Computed values

Q: What does r²SCAN give for a (001) slab of SrZnGa<sub>2</sub> (#63) (6.7 Å slab)?
A: The surface energy is 0.6 J/m².